First-principles data

Within DD-PBE0 on HSE06 geometries, an interstitial Os atom (Os_i) in silicon (Si) (charge +1, spin 1/2, about D2d symmetry, nucleus: Os with 10 Si at 2.45 to 2.75 Å, part of the defect and with the most spin) (remark: sensitive to the k-mesh) is found to have a spin density integrated over the atom's Voronoi cell of 0.370 electrons. Within DD-PBE0 on HSE06 geometries, Si-site P next to an interstitial H atom (P_Si–H_i) in zincblende GeSi (an ordered alloy, charge +1, spin 1/2, about C3v symmetry, nucleus: Si with 4 Ge at 2.36 to 2.40 Å, 2.36 Å from the atom with the most spin, mean of 3 alike) (remark: this charge is never the stable one) is found to have a spin density integrated over the atom's Voronoi cell of 0.019 electrons. An O interstitial next to an O interstitial (O_i–O_i) in alpha-quartz silica in P3221, no. 154 (charge -1, spin 1/2, about C1 symmetry, nucleus: Si with 5 O at 1.63 to 1.97 Å, 2.72 Å from the atom with the most spin) was studied in DFT-HSE06, where its spin density integrated over the atom's Voronoi cell equals -0.001 electrons, its s-orbital spin population in the atom's PAW sphere equals -0.001 electrons and its Np↑ − Np↓ in the atom's PAW sphere equals -0.001 electrons. Within DD-PBE0 on HSE06 geometries, an interstitial B atom (B_i) in monoclinic hafnia (charge -2, spin 1/2, about C1 symmetry, nucleus: Hf with 7 O at 2.03 to 2.29 Å and 1 B at 2.55 Å, 2.55 Å from the atom with the most spin) (remark: this charge is never the stable one) is found to have a spin density integrated over the atom's Voronoi cell of 0.148 electrons. Within DFT-HSE06, a Zr vacancy defect (VZr) in HZO (HfZrO4) in Pc, no. 7 (polar orthorhombic phase, Hf and Zr in alternate (001) planes, charge -3, spin 1/2, about C1 symmetry, nucleus: Hf with 7 O at 2.01 to 2.31 Å, 4.17 Å from the atom with the most spin) (remark: this charge is never the stable one) is found to have a spin density integrated over the atom's Voronoi cell of 0.007 electrons, a Np↑ − Np↓ in the atom's PAW sphere of 0.002 electrons and an atomic d spin population ρd (PAW sphere) of 0.004 electrons. A Ga interstitial (Ga_i) in gallium phosphide (GaP) (charge 0, spin 1/2, about Cs symmetry, nucleus: P with 4 Ga at 2.30 to 2.38 Å, 2.3 Å from the atom with the most spin) was studied in PBEsol on HSE06 geometries (remark: this charge is never the stable one; the state is in doubt), where its spin density integrated over the atom's Voronoi cell equals 0.059 electrons. P on C's site next to interstitial H in 4H-SiC in P63mc (4H polytype, charge +1, spin 1/2, on the hexagonal site of C, about Cs symmetry, nucleus: P with 1 H at 1.72 Å and 4 Si at 2.15 to 2.18 Å, part of the defect, 1.72 Å from the atom with the most spin) was studied in r2SCAN on HSE06 geometries (remark: this charge is never the stable one), where its spin density integrated over the atom's Voronoi cell equals 0.102 electrons. Within PBEsol on HSE06 geometries, As-site F (FAs) in gallium arsenide (GaAs) (charge +1, spin 1/2, about Cs symmetry, nucleus: F with 2 Ga at 2.04 to 2.05 Å, part of the defect, 3.13 Å from the atom with the most spin) (remark: this charge is never the stable one) is found to have a spin density integrated over the atom's Voronoi cell of 0.075 electrons.